Computed values

When tetragonal SnSi<sub>4</sub>C<sub>5</sub> (space group I-4m2) (at p = 10 GPa) is calculated with PBEsol (remark: without LO-TO splitting), the highest optical phonon frequency at Γ is 920 cm⁻¹.